Simulation summary

Al<sub>2</sub>Au<sub>5</sub> [P-1]; PBEsol; density of states within about 0.4 eV of the Fermi level 0.284 states/eV per atom